{"compound": "α-Al2O3", "space_group": "R-3c", "system": "substitutional Zr impurity at the Al site, charge state +1, free-carrier scattering neglected, directionally averaged", "method": "HSE06 (partly with r²SCAN force constants) + T-matrix and Boltzmann transport", "remark": "the same calculation in r2SCAN missed its lab check on dopants that give free carriers; the defect's scattering is probably a little low", "defect density required to reduce the lattice thermal conductivity by 10% at room temperature [cm⁻³]": 2.4e+19, "defect density required to reduce the lattice thermal conductivity by 50% at room temperature [cm⁻³]": 4.5e+20}
{"compound": "GaAs", "system": "substitutional Sb impurity at the As site, uncharged", "method": "r²SCAN + T-matrix and Boltzmann transport", "remark": "this method missed its lab check", "defect density required to reduce the lattice thermal conductivity by 10% at room temperature [cm⁻³]": 4.5e+19, "defect density required to reduce the lattice thermal conductivity by 50% at room temperature [cm⁻³]": 7.8e+20}
{"compound": "Ge", "system": "Na in an interstitial position, +1 charge state, excluding phonon scattering by free carriers", "method": "HSE06 (partly with r²SCAN force constants) + T-matrix and Boltzmann transport", "remark": "the same calculation in r2SCAN missed its lab check on dopants that give free carriers", "defect density required to reduce the lattice thermal conductivity by 10% at room temperature [cm⁻³]": 3e+19, "defect density required to reduce the lattice thermal conductivity by 50% at room temperature [cm⁻³]": 7.7e+20}
{"compound": "3C-SiC", "system": "substitutional Pt impurity at the Si site, +2 charge state, excluding phonon scattering by free carriers", "method": "r²SCAN + T-matrix and Boltzmann transport", "remark": "this method missed its lab check on dopants that give free carriers; the defect's scattering is probably a little low", "defect density required to reduce the lattice thermal conductivity by 10% at room temperature [cm⁻³]": 1.9e+18, "defect density required to reduce the lattice thermal conductivity by 50% at room temperature [cm⁻³]": 4e+19}